According to DFT (PBEsol), a neutral nickel vacancy defect in monoclinic NiTiSi4 (C2/m) (relative to the pure elements, supercell of 36 atoms) has a formation enthalpy of 2.3 eV.